According to DD-r2SCAN + one-dimensional multiphonon theory with HSE06 coupling, the (H(i) + Zr(Hf)) complex in monoclinic hafnium(IV) oxide (total magnetic moment 0 μB for q = +1 and 1 μB for q = 0) (remark: one charge is never the lowest (negative U); from an extrapolated curve; near or past the s-wave limit, so it only shows fast capture; such values missed their lab check badly, and real capture can be far faster) has a direct non-radiative multiphonon capture cross-section for electrons at room temperature, defect initially in charge state +1 of 9.9e-13 cm².
According to HISS + one-dimensional multiphonon theory with HSE06 coupling, S(Si) in 4H-carborundum (Si(k) site, total magnetization 1 μ_B (q = +1) and 0 μ_B (q = 0)) (remark: the same atoms are lower as another defect; from an extrapolated curve; other routes probably dominate; such values missed their lab check badly, and real capture can be far faster) has a direct non-radiative multiphonon capture cross-section for electrons at room temperature, defect initially in charge state +1 of 1.2e-16 cm².
At the r2SCAN + one-dimensional multiphonon theory with HSE06 coupling level, C(O) in α-quartz silicon(IV) oxide (total magnetic moment 1 μB for q = +1 and 2 μB for q = 0, metastable configuration at q = 0) (remark: one charge is never the lowest (negative U); one vibration describes it poorly; other routes probably dominate; such values missed their lab check badly, and real capture can be far faster) shows a direct nonradiative multiphonon hole capture cross section at room temperature, initial charge state 0 of 6.7e-23 cm².
At the DD-r2SCAN + one-dimensional multiphonon theory with HSE06 coupling level, the (H(i) + Sc(Ga)) complex in gallium mononitride (total magnetic moment 1 μB for q = 0 and 0 μB for q = -1) (remark: one charge is never the lowest (negative U); the pair isn't bound at some charges; from an extrapolated curve; other routes probably dominate; such values missed their lab check badly, and real capture can be far faster) shows a direct nonradiative multiphonon hole capture cross section at room temperature, initial charge state -1 of 1.2e-17 cm².
At the r2SCAN + one-dimensional multiphonon theory with HSE06 coupling level, Li(Ga) in β-gallium sesquioxide (at the Ga site with 4 O neighbors (average distance 1.84 Å), spin moment 1 μB in the -1 charge state and 0 μB in the -2 charge state, with the -2 charge state in a metastable structure) (remark: the host also self-traps holes; from an extrapolated curve; other routes probably dominate; such values missed their lab check badly, and real capture can be far faster) shows a direct nonradiative multiphonon hole capture cross section at room temperature, initial charge state -2 of 5.8e-15 cm².
According to HISS + one-dimensional multiphonon theory with HSE06 coupling, Cr(Ga) in indium gallium zinc oxide (P2/m, no. 10) (cation-ordered structure, total magnetic moment 1 μB for q = +2 and 2 μB for q = +1) (remark: other routes probably dominate; such values missed their lab check badly, and real capture can be far faster) has a direct nonradiative multiphonon hole capture cross section at room temperature, initial charge state +1 of 2.6e-22 cm².
According to HSE06 + one-dimensional multiphonon theory, Sc on Si's site in diamond cubic Si (Fd-3m) (net spin 0 μB at charge +1 and 1 μB at charge 0, in a metastable form at charge +1) (remark: a lower electronic state was found; one charge would lose its carrier to a band; one vibration describes it poorly; such values missed their lab check badly, and real capture can be far faster) has a direct nonradiative multiphonon hole capture cross section at room temperature, initial charge state 0 of 1.6e-16 cm², a direct nonradiative multiphonon hole capture cross section at T = 150 K, initial charge state 0 of 5.8e-18 cm², a direct nonradiative multiphonon hole capture cross section at T = 450 K, initial charge state 0 of 4.2e-16 cm², a hole capture coefficient Cp at room temperature by direct multiphonon capture, initial charge state 0 of 2.5e-09 cm³/s and a thermal activation energy of σp near 300 K, hole capture by the defect in charge state 0 of 0.08 eV.
At the HISS + one-dimensional multiphonon theory with HSE06 coupling level, Rh(i) in beta-trisilicon tetranitride (P6_3/m, no. 176) (total magnetic moment 1 μB for q = -2 and 0 μB for q = -3) (remark: one charge is never the lowest (negative U); the same atoms are lower as another defect; the repulsion is overstated; such values missed their lab check badly, and real capture can be far faster) shows a direct non-radiative multiphonon capture cross-section for electrons at room temperature, defect initially in charge state -2 of 1.9e-19 cm².